DFT results

Calculations on MnNbTe2 (space group Cmce, #64) with r²SCAN+rVV10 yield a mean atoms-in-molecules (AIM) charge on Mn of 0.46 e, a mean atoms-in-molecules (AIM) charge on Nb of 0.91 e and a mean atoms-in-molecules (AIM) charge on Te of -0.68 e.
With r2SCAN, we obtain for La2MnRh4Ge3 (space group P-4m2) a mean atoms-in-molecules (AIM) charge on La of 1.59 e, a mean atoms-in-molecules (AIM) charge on Mn of 0.64 e, a mean atoms-in-molecules (AIM) charge on Rh of -0.90 e and a mean atoms-in-molecules (AIM) charge on Ge of -0.08 e.
Calculations on Ti5TaIr6 (space group Immm, #71) with r2SCAN yield a mean atoms-in-molecules (AIM) charge on Ti of 1.53 e, a mean atoms-in-molecules (AIM) charge on Ta of 1.09 e and a mean atoms-in-molecules (AIM) charge on Ir of -1.46 e.
Calculations on sudburyite (PdSb) (space group P63/mmc) with r2SCAN yield a mean atoms-in-molecules (AIM) charge on Pd of -0.40 e and a mean atoms-in-molecules (AIM) charge on Sb of 0.40 e.
Calculations on NiAlP (space group F-43m) with r2SCAN yield a mean atoms-in-molecules (AIM) charge on Ni of -1.15 e, a mean atoms-in-molecules (AIM) charge on Al of 2.19 e and a mean atoms-in-molecules (AIM) charge on P of -1.05 e.
With r²SCAN+rVV10, we obtain for Se (selenium) (space group C2/m, #12) a mean atoms-in-molecules (AIM) charge on Se of 0.00 e.
With r2SCAN, we obtain for MgGa5 (space group C2/m, #12) a mean atoms-in-molecules (AIM) charge on Mg of 1.57 e and a mean atoms-in-molecules (AIM) charge on Ga of -0.31 e.
Calculations on Rh3AuAl4 (space group P4/mmm, #123) with r2SCAN yield a mean atoms-in-molecules (AIM) charge on Rh of -2.18 e, a mean atoms-in-molecules (AIM) charge on Au of -1.57 e and a mean atoms-in-molecules (AIM) charge on Al of 2.03 e.
With r2SCAN, we obtain for K3Na2ZnF9 (space group P-3m1, #164) a mean atoms-in-molecules (AIM) charge on K of 0.91 e, a mean atoms-in-molecules (AIM) charge on Na of 0.89 e, a mean atoms-in-molecules (AIM) charge on Zn of 1.75 e and a mean atoms-in-molecules (AIM) charge on F of -0.70 e.
Calculations on trirutile lithium hexafluorogermanate with r2SCAN yield a mean atoms-in-molecules (AIM) charge on Li of 0.92 e, a mean atoms-in-molecules (AIM) charge on Ge of 2.81 e and a mean atoms-in-molecules (AIM) charge on F of -0.78 e.
Calculations on Sc2Hf (space group Cm) with r2SCAN yield a mean atoms-in-molecules (AIM) charge on Sc of 0.69 e and a mean atoms-in-molecules (AIM) charge on Hf of -1.37 e.
Calculations on C19H30I2N5Rh (space group P1) with r²SCAN+rVV10 yield a mean atoms-in-molecules (AIM) charge on N of -1.34 e, a mean atoms-in-molecules (AIM) charge on H of 0.04 e, a mean atoms-in-molecules (AIM) charge on Rh of 0.73 e, a mean atoms-in-molecules (AIM) charge on C of 0.30 e and a mean atoms-in-molecules (AIM) charge on I of -0.54 e.
With r2SCAN, we obtain for SrAcGa3 (space group Cmcm, #63) a mean atoms-in-molecules (AIM) charge on Sr of 1.31 e, a mean atoms-in-molecules (AIM) charge on Ac of 1.60 e and a mean atoms-in-molecules (AIM) charge on Ga of -0.97 e.
With r2SCAN, we obtain for CoNiCuGe (space group F-43m, #216) a mean atoms-in-molecules (AIM) charge on Co of 0.07 e, a mean atoms-in-molecules (AIM) charge on Ni of -0.15 e, a mean atoms-in-molecules (AIM) charge on Cu of 0.06 e and a mean atoms-in-molecules (AIM) charge on Ge of 0.03 e.
Calculations on Y4CuGe8 (space group Pmm2, #25) with r2SCAN yield a mean atoms-in-molecules (AIM) charge on Y of 1.65 e, a mean atoms-in-molecules (AIM) charge on Cu of -0.42 e and a mean atoms-in-molecules (AIM) charge on Ge of -0.78 e.
With r²SCAN+rVV10, we obtain for Zr3TiBi4 (space group Pmmn) a mean atoms-in-molecules (AIM) charge on Zr of 1.20 e, a mean atoms-in-molecules (AIM) charge on Ti of 1.08 e and a mean atoms-in-molecules (AIM) charge on Bi of -1.17 e.
With r²SCAN+U+rVV10, we obtain for VBr3 (vanadium(III) bromide) (space group P-1, #2) a mean atoms-in-molecules (AIM) charge on V of 1.62 e and a mean atoms-in-molecules (AIM) charge on Br of -0.54 e.
Calculations on NaCaAs (space group F-43m, #216) with r²SCAN+rVV10 yield a mean atoms-in-molecules (AIM) charge on Na of 0.78 e, a mean atoms-in-molecules (AIM) charge on Ca of 1.40 e and a mean atoms-in-molecules (AIM) charge on As of -2.19 e.
With r²SCAN+rVV10, we obtain for C17H13FN2OS (space group P-1) a mean atoms-in-molecules (AIM) charge on C of 0.18 e, a mean atoms-in-molecules (AIM) charge on H of 0.10 e, a mean atoms-in-molecules (AIM) charge on O of -1.21 e, a mean atoms-in-molecules (AIM) charge on N of -1.30 e, a mean atoms-in-molecules (AIM) charge on S of 0.04 e and a mean atoms-in-molecules (AIM) charge on F of -0.69 e.
Calculations on La12InGa5 (space group Immm, #71) with r2SCAN yield a mean atoms-in-molecules (AIM) charge on La of 0.85 e, a mean atoms-in-molecules (AIM) charge on In of -2.07 e and a mean atoms-in-molecules (AIM) charge on Ga of -1.63 e.
Calculations on CoMnCr2Se6 (space group R3) with r2SCAN yield a mean atoms-in-molecules (AIM) charge on Co of 0.65 e, a mean atoms-in-molecules (AIM) charge on Mn of 1.16 e, a mean atoms-in-molecules (AIM) charge on Cr of 1.24 e and a mean atoms-in-molecules (AIM) charge on Se of -0.72 e.
Calculations on BaInSn2 (space group Pnma, #62) with r2SCAN yield a mean atoms-in-molecules (AIM) charge on Ba of 1.25 e, a mean atoms-in-molecules (AIM) charge on In of -0.13 e and a mean atoms-in-molecules (AIM) charge on Sn of -0.56 e.
Calculations on SrZn2Si2 (space group P21/m, #11) with r2SCAN yield a mean atoms-in-molecules (AIM) charge on Sr of 1.37 e, a mean atoms-in-molecules (AIM) charge on Zn of 0.02 e and a mean atoms-in-molecules (AIM) charge on Si of -0.70 e.
With r²SCAN+rVV10, we obtain for Bi2Se2Cl7 (space group P4/n, #85) a mean atoms-in-molecules (AIM) charge on Bi of 1.76 e, a mean atoms-in-molecules (AIM) charge on Se of 0.34 e and a mean atoms-in-molecules (AIM) charge on Cl of -0.60 e.
With r2SCAN, we obtain for La2PdAu3Ga4 (space group P-4m2, #115) a mean atoms-in-molecules (AIM) charge on La of 1.65 e, a mean atoms-in-molecules (AIM) charge on Pd of -0.73 e, a mean atoms-in-molecules (AIM) charge on Au of -1.24 e and a mean atoms-in-molecules (AIM) charge on Ga of 0.29 e.
With r²SCAN+rVV10, we obtain for ScSe2I2 (space group P-1, #2) a mean atoms-in-molecules (AIM) charge on Sc of 1.76 e, a mean atoms-in-molecules (AIM) charge on Se of -0.28 e and a mean atoms-in-molecules (AIM) charge on I of -0.60 e.
With r²SCAN+rVV10, we obtain for Fr2SiS4 (space group C2/m, #12) a mean atoms-in-molecules (AIM) charge on Fr of 0.84 e, a mean atoms-in-molecules (AIM) charge on Si of 2.68 e and a mean atoms-in-molecules (AIM) charge on S of -1.09 e.
With r²SCAN+rVV10, we obtain for Na4HgI4 (space group I4/m, #87) a mean atoms-in-molecules (AIM) charge on Na of 0.86 e, a mean atoms-in-molecules (AIM) charge on Hg of -0.06 e and a mean atoms-in-molecules (AIM) charge on I of -0.85 e.
Calculations on C5H5CuIN3O2 (space group P21/c) with r²SCAN+rVV10 yield a mean atoms-in-molecules (AIM) charge on Cu of 0.44 e, a mean atoms-in-molecules (AIM) charge on C of 0.41 e, a mean atoms-in-molecules (AIM) charge on O of -0.53 e, a mean atoms-in-molecules (AIM) charge on N of -0.77 e, a mean atoms-in-molecules (AIM) charge on H of 0.27 e and a mean atoms-in-molecules (AIM) charge on I of -0.43 e.
Calculations on Li3ErAs2 (space group P-3m1, #164) with r2SCAN yield a mean atoms-in-molecules (AIM) charge on Li of 0.85 e, a mean atoms-in-molecules (AIM) charge on Er of 1.76 e and a mean atoms-in-molecules (AIM) charge on As of -2.16 e.
With r2SCAN, we obtain for Nb5Ga2Ge (space group I4/mcm, #140) a mean atoms-in-molecules (AIM) charge on Nb of 0.62 e, a mean atoms-in-molecules (AIM) charge on Ga of -0.99 e and a mean atoms-in-molecules (AIM) charge on Ge of -1.12 e.
Calculations on Mg3Ni4Ge4 (space group Immm) with r2SCAN yield a mean atoms-in-molecules (AIM) charge on Mg of 1.63 e, a mean atoms-in-molecules (AIM) charge on Ni of -0.41 e and a mean atoms-in-molecules (AIM) charge on Ge of -0.81 e.